DFT results

Within PBEsol at r2SCAN's lattice, a vacancy–P defect pair (V_C–P_C) in 4H-SiC (4H polytype, charge +1, Cs symmetry) is found to have a mean P–Si distance (defect P to 3 Si neighbours) of 2.175 Å.
Within HSE06 at r2SCAN's lattice, a P–P defect pair (P_Si–P_Ge) in zinc-blende Si0.5Ge0.5 (an ordered alloy, charge 0, C3v symmetry) is found to have an average distance of 3 Si neighbors from the defect's P closest to Si, 64-site supercell with one k-point of 2.258 Å and an average distance of 3 Ge neighbors from the defect's P closest to Ge, 64-site supercell with one k-point of 2.348 Å.